## lutetium zinc nitride LuZn3N3 in P63/mmc
a fit to the RPA's screening (on r²SCAN's bands) results
inverse screening length: 1.42 Å⁻¹

## CuSbS3 in P21/c
a fit to the RPA's screening (on r²SCAN's bands) results
inverse screening length: 1.21 Å⁻¹

## Al2Si2O7 in C2/c
a fit to the RPA's screening (on r²SCAN's bands) results
inverse screening length: 1.44 Å⁻¹

## sodium gallium phosphide NaGaP in C2/m
a fit to the RPA's screening (on r²SCAN's bands) results
inverse screening length: 1.16 Å⁻¹

## chalcopyrite AgInS2
a fit to the RPA's screening (on r²SCAN's bands) results
inverse screening length: 1.22 Å⁻¹

## bismuth mercury oxide BiHgO3 in R3
a fit to the RPA's screening (on r²SCAN's bands) results
inverse screening length: 1.35 Å⁻¹

## mercury zinc telluride HgZn2Te3 in Cc
a fit to the RPA's screening (on r²SCAN's bands) results
inverse screening length: 1.15 Å⁻¹

## InAsSe3 in Cmc21
a fit to the RPA's screening (on r²SCAN's bands) results
inverse screening length: 1.22 Å⁻¹

## scandium indium sulfide ScInS3 in I41md
a fit to the RPA's screening (on r²SCAN's bands) results
inverse screening length: 1.24 Å⁻¹

## AgIn3As2S2 in P-4m2
a fit to the RPA's screening (on r²SCAN's bands) results
inverse screening length: 1.17 Å⁻¹

## Be2GeSiN4 in I-4
a fit to the RPA's screening (on r²SCAN's bands) results
inverse screening length: 1.48 Å⁻¹

## Ca3PdP2 in Pnma
a fit to the RPA's screening (on r²SCAN's bands) results
inverse screening length: 1.24 Å⁻¹

## SrAl2O4 in P21
a fit to the RPA's screening (on r²SCAN's bands) results
inverse screening length: 1.37 Å⁻¹

## NaLaMgWO6 in C2/m
a fit to the RPA's screening (on r²SCAN's bands) results
inverse screening length: 1.40 Å⁻¹

## BaBi2O4 in C2/m
a fit to the RPA's screening (on r²SCAN's bands) results
inverse screening length: 1.22 Å⁻¹

## PbFCl-type PrOCl in P4/nmm
a fit to the RPA's screening (on r²SCAN's bands) results
inverse screening length: 1.36 Å⁻¹

## stibnite Sb2S3 in Pnma
a fit to the RPA's screening (on r²SCAN's bands) results
inverse screening length: 1.23 Å⁻¹

## AgPt2Se4 in P2/m
a fit to the RPA's screening (on r²SCAN's bands) results
inverse screening length: 1.27 Å⁻¹

## chalcopyrite BeGeP2
a fit to the RPA's screening (on r²SCAN's bands) results
inverse screening length: 1.27 Å⁻¹

## Cd2OS in I-42d
a fit to the RPA's screening (on r²SCAN's bands) results
inverse screening length: 1.25 Å⁻¹

## strontium hafnium titanium oxide Sr4Hf3TiO12 in P-1
a fit to the RPA's screening (on r²SCAN's bands) results
inverse screening length: 1.43 Å⁻¹

## ScAlCO in R-3m
a fit to the RPA's screening (on r²SCAN's bands) results
inverse screening length: 1.38 Å⁻¹

## MgCd2Te3 in Cc
a fit to the RPA's screening (on r²SCAN's bands) results
inverse screening length: 1.11 Å⁻¹

## olivine-type Mg2SnSe4
a fit to the RPA's screening (on r²SCAN's bands) results
inverse screening length: 1.18 Å⁻¹